Calculated properties

We ran DFT (r2SCAN) on Co3Ga2SnGe (space group C2/c) (no spin) and found that its theoretical band gap is 0.00 eV.

We ran DFT (LDA) on MnSnGe (space group I4mm) (spins up-down-up-down) and found that its theoretical band gap is 0.00 eV.